Computed values

1. Ti_5 cluster on monolayer MoSe₂, lowest flat-lying form: r²SCAN+rVV10 closest Ti···Ti contact within the cluster 2.78 Å, d_min(Se_surf) 2.37 Å, Bader charge transfer from the cluster to the support (positive when the cluster loses electrons) 3.95 e, Σm_Hirshfeld over the cluster atoms (spin only) 0.0 μB, E_adh, frozen free-cluster reference (positive = bound) 8.02 eV